{"compound": "a 3-layer stack of WS2 in AbA CaC AbA stacking", "system": "sites lettered from the bottom, anions in capitals", "method": "DFT (LDA)", "remark": "not checked against measurements", "V_2 − V_1 (mean electrostatic potential at each layer's atoms, layers numbered from the bottom) [mV]": 89.8, "V_3 − V_2 (mean electrostatic potential at each layer's atoms, layers numbered from the bottom) [mV]": -89.8}
{"compound": "4-layer MoS2 nanosheet with mixed stacking (AbA BcB CbC BaB)", "system": "site order: bottom to top, uppercase = anion", "method": "rev-vdW-DF2", "remark": "not checked against measurements", "V_2 − V_1 (mean electrostatic potential at each layer's atoms, layers numbered from the bottom) [mV]": -53.0, "V_3 − V_2 (mean electrostatic potential at each layer's atoms, layers numbered from the bottom) [mV]": -1.4, "V_4 − V_3 (mean electrostatic potential at each layer's atoms, layers numbered from the bottom) [mV]": -69.9}
{"compound": "5L-WSe2 in the AbA/BaB/AcA/CbC/BcB stacking configuration", "system": "site order: bottom to top, uppercase = anion", "method": "r2SCAN+rVV10", "remark": "not checked against measurements", "V_2 − V_1 (mean electrostatic potential at each layer's atoms, layers numbered from the bottom) [mV]": 6.8, "upward e⁻ transfer (layer 1 → layer 2) [×10¹² cm⁻²]": -0.11, "V_3 − V_2 (mean electrostatic potential at each layer's atoms, layers numbered from the bottom) [mV]": -47.6, "upward e⁻ transfer (layer 2 → layer 3) [×10¹² cm⁻²]": 1.44, "V_4 − V_3 (mean electrostatic potential at each layer's atoms, layers numbered from the bottom) [mV]": -48.2, "upward e⁻ transfer (layer 3 → layer 4) [×10¹² cm⁻²]": 1.44}
{"compound": "a 4-layer stack of BN in Ab Bc Cb Ba stacking", "system": "sites lettered from the bottom, anions in capitals", "method": "HSE06 on r2SCAN+rVV10 geometries", "remark": "not checked against measurements", "V_2 − V_1 (mean electrostatic potential at each layer's atoms, layers numbered from the bottom) [mV]": 132.9, "V_3 − V_2 (mean electrostatic potential at each layer's atoms, layers numbered from the bottom) [mV]": 4.2, "V_4 − V_3 (mean electrostatic potential at each layer's atoms, layers numbered from the bottom) [mV]": 88.5}